{"compound": "hexagonal Ti (titanium)", "space_group": "P63/mmc", "system": "C atoms randomly occupying interstitial sites, 3.1 per 100 lattice sites", "method": "r2SCAN on PBEsol geometries", "electronic density of states at the Fermi energy, N(EF) [states/(eV atom)]": 0.72}
{"compound": "cubic Rh (rhodium)", "space_group": "Fm-3m", "system": "O atoms randomly occupying interstitial sites, 12.0 per 100 lattice sites", "method": "DFT (PBEsol)", "electronic density of states at the Fermi energy, N(EF) [states/(eV atom)]": 1.3}
{"compound": "PtAl", "space_group": "P213", "system": "free-standing 1.09 nm diameter [111] nanowire, 54 atoms per repeat, as Al27Pt27", "method": "RPBE on rescaled r2SCAN geometries", "remark": "partly reconstructed from the ideal cut", "electronic density of states at the Fermi energy, N(EF) [states/(eV atom)]": 0.476}
{"compound": "hexagonal MoP (molybdenum phosphide)", "space_group": "P-6m2", "system": "freestanding 3.02-nm-thick (0001)-oriented thin film, 19 atomic layers, both faces P-terminated", "method": "PBEsol on rescaled r2SCAN geometries", "electronic density of states at the Fermi energy, N(EF) [states/(eV atom)]": 0.466}
{"compound": "orthorhombic Ni2Si (dinickel silicide)", "space_group": "Pnma", "system": "disorder due to antisite defects, long-range order parameter 0.91, where 1 is ordered and 0 random", "method": "DFT (PBEsol)", "electronic density of states at the Fermi energy, N(EF) [states/(eV atom)]": 0.48, "excess energy per atom over the defect-free crystal [eV/atom]": 0.064}
{"compound": "cubic Mo (molybdenum)", "space_group": "Im-3m", "system": "freestanding 1.78-nm-thick (110)-oriented thin film, 8 atomic layers, with 7.1 H atoms/nm² adsorbed in an ordered layer on the top face", "method": "r2SCAN meta-GGA", "density of states at the Fermi energy per conductor atom [states/(eV atom)]": 0.731}
{"compound": "cubic NiSi2 (nickel disilicide)", "space_group": "Fm-3m", "system": "C atoms randomly occupying interstitial sites, 12.1 per 100 lattice sites", "method": "DFT (PBEsol)", "remark": "the lattice partly rebuilt itself on relaxing; a cell changed shape, which a film might not allow", "electronic density of states at the Fermi energy, N(EF) [states/(eV atom)]": 0.26}
{"compound": "cubic Ta (tantalum)", "space_group": "Im-3m", "system": "O atoms randomly occupying interstitial sites, 6.0 per 100 lattice sites", "method": "r2SCAN on PBEsol geometries", "electronic density of states at the Fermi energy, N(EF) [states/(eV atom)]": 0.96}